Within r²SCAN, beta-silicon(IV) bromide (at 1 GPa) is found to have an electron band mass of 0.66 m_0. Within GGA-PBEsol, W2MoO9 [Cmmm] (+2% uniaxial strain along [010], other dimensions held) (remark: doubtful: the gap is so narrow that the bands may be inverted) is found to have an electron band mass of 0.22 m_0. Within GLLB-SC, Mo4SeTe7 [Pm] is found to have an electron band mass of 0.82 m_0. Within SCAN, In4SiO8 [C2/m] is found to have an electron band mass of 0.25 m_0.